We ran scalar-relativistic CCSD(T) on an isolated pair of neutral He and Co atoms (lowest electronic state found, classical scattering by the repulsive part of the potential, by centre-of-mass energy) (remark: not checked against measurements; less sure, as one determinant describes the pair poorly) and found that its elastic momentum-transfer cross section Qm at 100 eV is 1.13 Å², its elastic momentum-transfer cross section Qm at 300 eV is 0.549 Å², its elastic momentum-transfer cross section Qm at 1000 eV is 0.221 Å² and its elastic momentum-transfer cross section Qm at 3000 eV is 0.0777 Å².
When a substitutional Os dopant in carbon (C) in Fd-3m (lowest-energy structure taken separately for each charge) is calculated with DD-r²SCAN, the V_rel (q = +1, EF = VBM) is 13.8 Å³, the relaxation volume for q = +1, EF at the CBM is 14.7 Å³, the biaxial strain coefficient of the defect formation energy ((001) plane, tensile positive), lowest value over all orientations, charge state +1, Fermi energy at the valence-band edge is -750 meV/%, the largest (most positive) strain derivative of the formation energy among defect orientations, (001) biaxial tension, charge state +1, Fermi level at the valence band maximum is -671 meV/%, the strain sensitivity of the defect formation energy under [110] uniaxial tensile stress, signed minimum over orientations (q = +1, Fermi level at VBM) is -371 meV/% and the maximum strain derivative of the defect formation energy over orientations, uniaxial tension along [110], charge state +1, Fermi level at the VBM is -332 meV/%.
When a surface Mo atom (bonded to 2 O and 10 Mo, and to S of the adsorbate; 1.1 Å below the adsorbate-free surface's top heavy atom) beside reacted H2S (split into SH (on Mo) and H (on Mo)) on Mo(110), with half a layer of O in threefold hollows (2×1) (coverage 0.89 per nm²) is calculated with r²SCAN on r²SCAN+rVV10 geometries (remark: other products may be lower), the Bader charge on Mo in the ground state is 0.69 e and the net Bader charge of the core-ionized molybdenum atom, core-hole charge included is 0.23 e.
When a Ga atom (bonded to 4 O at 1.83 to 1.88 Å) (the lower in coupling of 2 such) in a-InGaZnO4 (cooling rate 3 K/ps) (quenched, defect-free, sample ID 7) is calculated with HSE06 on r²SCAN geometries (remark: such values missed their lab check; a learned potential made the glass), the C_Q(⁷¹Ga) is -6.4 MHz.